Simulation summary

Formula; Case; Functional; Nearest-neighbor B-Co distance (shortest) [Å]; Nearest-neighbor B-Si distance (shortest) [Å]; Bader charge of the B solute [e]; GB expansion along the plane normal, referenced to the clean GB [Å]
substitutional B on the Si sublattice at the Σ9 (221)[1-10] symmetric tilt boundary in fluorite CoSi₂; solute coverage of 0.79 nm⁻²; r2SCAN meta-GGA; 1.95; 2.09; -0.65; -0.03